DFT results

γ-Ge3N4 [Fd-3m, No. 227], +3% uniaxial strain along [001]; HSE06@PBE; calculated electronic band gap: 3.07 eV
zincblende HgSe [F-43m, No. 216], +1.2% biaxial strain in the (001) plane; r2SCAN; E_strain: 0.818 meV atom⁻¹; mean in-plane stress (negative in compression): 0.395 GPa
Si2CGe [P3m1, No. 156], +1% biaxial strain in the (0001) plane; PBEsol; out-of-plane strain normal to (0001): -0.399 %
SrAl2B2O7 [R32, No. 155], on the lattice of BaAl2B2O7; LDA (remark: doubtful); hole conductivity effective mass (directional harmonic mean): 4.677 mₑ
GeSi3O8 [C2, No. 5], -0.5% biaxial strain in the (001) plane; rigid-ion Morse (force field); E_strain: 0.096 meV atom⁻¹; mean in-plane stress (negative in compression): -0.236 GPa
W3MoN4 [Pmm2, No. 25], +0.8% biaxial strain in the (100) plane; optB88-vdW; average DOS within approximately ±0.2 eV of the Fermi level: 0.523 states/eV per atom
MnFeTe2 [P-3m1, No. 164], +0.5% uniaxial strain along [0001]; PBE; net magnetic moment μ: 1.24 μB per atom
Hf2N [P4_2/mnm, No. 136]; r2SCAN; average DOS within approximately ±0.2 eV of the Fermi level: 0.380 states/eV per atom
KH2PO3Te [Cm, No. 8]; PBEsol; calculated electronic band gap: 2.94 eV
Rb2FeAs2O7 [Cc, No. 9]; PBE+U; maximum atom-resolved spin moment: 3.730 Bohr magnetons
MnWF6 [R-3, No. 148], +0.8% biaxial strain in the (0001) plane; PW91; average DOS within approximately ±0.2 eV of the Fermi level: 0.838 states/eV per atom; spin polarisation near the Fermi level: -100 %; maximum atom-resolved spin moment: 4.564 Bohr magnetons
δ-WN [P-6m2, No. 187], +3% biaxial strain in the (0001) plane, other dimensions held; PBEsol; ⟨vF⟩: 6.822 10⁵ m/s; E_strain: 46.04 meV atom⁻¹; mean in-plane stress (negative in compression): 22.92 GPa